First-principles data

* HfSn2O6 (P-31m): r2SCAN+D3(BJ) calculated energy gap 3.75 eV
* Tl2SiSe3 (P-1): rev-vdW-DF2 (remark: doubtful: it includes the strain energy of another functional's geometry) enthalpy of formation -0.45 eV/atom
* KGaGe (P6_3/mmc): rSCAN electron effective mass 0.34 m₀
* Zr4ZnSnC2 (P-6m2): DFT-HSE06 DOS near EF (about ±0.2 eV) 0.375 states/eV per atom